Computed values

compound, space group, experiment, functional, remark, result
ScInN2, #156, -, PBE, -, shear modulus (Hill average) 48.20 GPa; Young's modulus (Hill average) 128.7 GPa; elastic constant C11 212.2 GPa; elastic constant C12 110.3 GPa; elastic constant C13 94.15 GPa; elastic constant C33 163.1 GPa
SnSiGe2, #8, -, PBEsol, -, shear modulus (Hill average) 41.08 GPa; Young's modulus (Hill average) 101.8 GPa; energy of mixing from SiGe and SnGe in the P63mc structure 13.35 meV/atom; Poisson's ratio (Hill average) 0.239; Vickers hardness (empirical estimate) 6.203 GPa; longitudinal speed of sound in a polycrystal 4.924 km/s
Ga3Al2PSbAs3, #8, -, PET-OMat-S (machine-learned potential), -, shear modulus (Hill average) 37.54 GPa; Young's modulus (Hill average) 93.20 GPa; highest zone-centre vibration of the computed cell 396.8 cm⁻¹; energy of mixing from Ga3Al2PAs4 and Ga3Al2PSb4 in the Cm structure 20.86 meV/atom; Poisson's ratio (Hill average) 0.241; Vickers hardness (empirical estimate) 5.669 GPa
V12CdHgGe2, Fm-3, -, PET-OMAD-S (machine-learned potential), -, shear modulus (Hill average) 54.62 GPa; Young's modulus (Hill average) 147.9 GPa; highest zone-centre vibration of the computed cell 258.2 cm⁻¹; energy of mixing from V6HgGe and V6CdGe in the Pm-3 structure -0.259 meV/atom
NaScAg2As2, #189, -, PET-MAD-S 1.6 (machine-learned potential), -, shear modulus (Hill average) 30.22 GPa; Young's modulus (Hill average) 77.78 GPa; elastic constant C11 114.4 GPa; elastic constant C12 45.86 GPa; elastic constant C13 38.87 GPa; elastic constant C33 81.35 GPa
NaCl-type tin selenide, -, "SnSe (Pnma): Young's modulus = 26.4 GPa (ultrasonic pulse echo); SnSe (α, Pnma): shear modulus = 16 GPa, Poisson's ratio = 0.22", PBE, doubtful, shear modulus (Hill average) 28.38 GPa; Young's modulus (Hill average) 71.64 GPa; elastic constant C11 122.8 GPa; elastic constant C12 13.90 GPa; elastic constant C44 17.77 GPa; Poisson's ratio (Hill average) 0.262
In4AlGaP4As2, #8, -, PET-OMAD-S (machine-learned potential), -, shear modulus (Hill average) 31.32 GPa; Young's modulus (Hill average) 80.88 GPa; highest zone-centre vibration of the computed cell 401.1 cm⁻¹; energy of mixing from In2GaP2As and In2AlP2As in the Cm structure -2.365 meV/atom
Al12SbP3As8, #8, -, PET-MAD-S 1.6 (machine-learned potential), -, shear modulus (Hill average) 40.52 GPa; Young's modulus (Hill average) 101.5 GPa; highest zone-centre vibration of the computed cell 409.7 cm⁻¹; energy of mixing from Al3PAs2 and Al3SbAs2 in the Imm2 structure 8.192 meV/atom
ZrSnGe2O8, C222, -, MACE-MPA-0 (machine-learned potential), -, shear modulus (Hill average) 54.91 GPa; Young's modulus (Hill average) 147.0 GPa; highest zone-centre vibration of the computed cell 770.0 cm⁻¹; energy of mixing from SnGeO4 and ZrGeO4 in the I-4m2 structure 14.41 meV/atom; Poisson's ratio (Hill average) 0.338; longitudinal speed of sound in a polycrystal 6.563 km/s
Si3Ge2Sn, #156, -, SevenNet-l3i5 (machine-learned potential), -, shear modulus (Hill average) 32.93 GPa; Young's modulus (Hill average) 84.82 GPa; elastic constant C11 114.8 GPa; elastic constant C12 47.86 GPa; elastic constant C13 40.44 GPa; elastic constant C33 112.6 GPa
Hg5S4Te, #119, -, PET-MAD-S 1.6 (machine-learned potential), -, shear modulus (Hill average) 13.08 GPa; Young's modulus (Hill average) 36.11 GPa; elastic constant C11 75.94 GPa; elastic constant C12 31.26 GPa; elastic constant C13 45.75 GPa; elastic constant C33 57.28 GPa
MgZnGeO4, C2/m, -, MACE-MPA-0 (machine-learned potential), -, shear modulus (Hill average) 22.67 GPa; Young's modulus (Hill average) 63.61 GPa; Poisson's ratio (Hill average) 0.403